compound & symmetry & system & functional & result \\
\hline
Mo$_2$Si$_3$C$_5$ & R3m & -1% biaxial strain in the (0001) plane & PBEsol+DMFT & largest long-lived d-shell local moment in the paramagnetic state 0.220 μ_B; highest instantaneous on-site magnetic moment of the d electrons 1.739 μ_B; mass enhancement m*/m 1.146 \\
ZrRuGa & P$\bar{6}$2m & - & PBEsol+DMFT & largest long-lived d-shell local moment in the paramagnetic state 0.076 μ_B; highest instantaneous on-site magnetic moment of the d electrons 1.496 μ_B; mass enhancement m*/m 1.053 \\
RuCu$_2$ & Cmcm & - & PBEsol+DMFT & largest long-lived d-shell local moment in the paramagnetic state 0.330 μ_B; highest instantaneous on-site magnetic moment of the d electrons 1.557 μ_B; mass enhancement m*/m 1.281 \\
HfTiSe$_2$Te$_2$ & P3m1 & -1% biaxial strain in the (0001) plane & PBEsol+DMFT & largest long-lived d-shell local moment in the paramagnetic state 0.107 μ_B; highest instantaneous on-site magnetic moment of the d electrons 1.506 μ_B; mass enhancement m*/m 1.109 \\
WPd$_2$ & Immm & +1% biaxial strain in the (001) plane & PBEsol+DMFT & largest long-lived d-shell local moment in the paramagnetic state 0.019 μ_B; highest instantaneous on-site magnetic moment of the d electrons 0.810 μ_B; mass enhancement m*/m 1.020 \\
CaRuSi$_2$ & P4/mmm & - & PBEsol+DMFT & largest long-lived d-shell local moment in the paramagnetic state 0.209 μ_B; highest instantaneous on-site magnetic moment of the d electrons 1.434 μ_B; mass enhancement m*/m 1.187 \\
FeSb$_2$ & I4/mcm & on the lattice of FeBi2 & PBEsol+DMFT & largest long-lived d-shell local moment in the paramagnetic state 2.217 μ_B; highest instantaneous on-site magnetic moment of the d electrons 2.539 μ_B \\
Mn$_4$Pt$_3$Ni & P4/mmm & on the lattice of Mn4Co3Ni & PBEsol+DMFT & largest long-lived d-shell local moment in the paramagnetic state 3.485 μ_B; highest instantaneous on-site magnetic moment of the d electrons 3.650 μ_B \\
HfNb2Mo & P4/mmm & +4.5% shear strain between [001] and [100] & PBEsol+DMFT & largest long-lived d-shell local moment in the paramagnetic state 0.103 μ_B; highest instantaneous on-site magnetic moment of the d electrons 1.744 μ_B; mass enhancement m*/m 1.081 \\
MnGaGe & P4/nmm & - & PBEsol+DMFT & largest long-lived d-shell local moment in the paramagnetic state 2.412 μ_B; highest instantaneous on-site magnetic moment of the d electrons 2.903 μ_B \\
Zr2TiCu & P4/mmm & - & PBEsol+DMFT & largest long-lived d-shell local moment in the paramagnetic state 0.103 μ_B; highest instantaneous on-site magnetic moment of the d electrons 1.640 μ_B; mass enhancement m*/m 1.045 \\
Heusler VNi$_2$Sn & Fm$\bar{3}$m & - & PBEsol+DMFT & largest long-lived d-shell local moment in the paramagnetic state 1.190 μ_B; highest instantaneous on-site magnetic moment of the d electrons 2.220 μ_B; mass enhancement m*/m 1.943 \\
Mn$_2$N & Pnnm & - & PBEsol+DMFT & largest long-lived d-shell local moment in the paramagnetic state 2.647 μ_B; highest instantaneous on-site magnetic moment of the d electrons 3.116 μ_B \\
Cs$_2$PdBr$_4$ & I4/mmm & - & PBEsol+DMFT & largest long-lived d-shell local moment in the paramagnetic state 0.000 μ_B; highest instantaneous on-site magnetic moment of the d electrons 0.798 μ_B \\
HfZrTiTe$_6$ & P3m1 & - & PBEsol+DMFT & largest long-lived d-shell local moment in the paramagnetic state 0.121 μ_B; highest instantaneous on-site magnetic moment of the d electrons 1.519 μ_B; mass enhancement m*/m 1.083 \\
TiIr$_2$ & Cmmm & - & PBEsol+DMFT & largest long-lived d-shell local moment in the paramagnetic state 0.056 μ_B; highest instantaneous on-site magnetic moment of the d electrons 1.564 μ_B; mass enhancement m*/m 1.033 \\
VCu$_2$ & Cmcm & - & PBEsol+DMFT & largest long-lived d-shell local moment in the paramagnetic state 1.377 μ_B; highest instantaneous on-site magnetic moment of the d electrons 2.344 μ_B; mass enhancement m*/m 2.478 \\
HgMn4S2Te3 & R3m & on the lattice of HgZn4S2Te3 & PBEsol+DMFT & largest long-lived d-shell local moment in the paramagnetic state 4.791 μ_B; highest instantaneous on-site magnetic moment of the d electrons 4.813 μ_B \\
LaTi$_2$In$_3$ & P4/mmm & - & PBEsol+DMFT & largest long-lived d-shell local moment in the paramagnetic state 0.549 μ_B; highest instantaneous on-site magnetic moment of the d electrons 1.756 μ_B; mass enhancement m*/m 1.367 \\
CrGaNbVO$_8$ & Cm & - & PBEsol+DMFT & largest long-lived d-shell local moment in the paramagnetic state 2.913 μ_B; highest instantaneous on-site magnetic moment of the d electrons 3.062 μ_B \\
TiRu$_2$PtAl$_2$ & Cmmm & - & PBEsol+DMFT & largest long-lived d-shell local moment in the paramagnetic state 0.066 μ_B; highest instantaneous on-site magnetic moment of the d electrons 1.526 μ_B \\
CrNi$_5$ & Cmmm & - & PBEsol+DMFT & largest long-lived d-shell local moment in the paramagnetic state 2.303 μ_B; highest instantaneous on-site magnetic moment of the d electrons 2.971 μ_B \\
TiSi$_2$C$_3$ & P3m1 & at 10 GPa & PBEsol+DMFT & largest long-lived d-shell local moment in the paramagnetic state 0.000 μ_B; highest instantaneous on-site magnetic moment of the d electrons 1.470 μ_B \\
ordered In$_{0.5}$Al$_{1.5}$Ru & P4/mmm & - & PBEsol+DMFT & largest long-lived d-shell local moment in the paramagnetic state 0.070 μ_B; highest instantaneous on-site magnetic moment of the d electrons 1.372 μ_B; mass enhancement m*/m 1.095 \\